First-principles data

Q: What does r2SCAN meta-GGA give for substitutional W on the Ga site plus added F near the a-SiO2/a-InGaZnO4 heterointerface (interface model 2) (at a depth of 4.0 Å in amorphous InGaZnO4 from interface 1) (remark: one site in one model; includes a wider rearrangement of the stack; an unsure charge correction; not checked against measurements)?
A: The E_bind (> 0 if bound) relative to interstitial F 7.0 Å into amorphous InGaZnO4, EF at VBM (a-InGaZnO4) is 0.96 eV.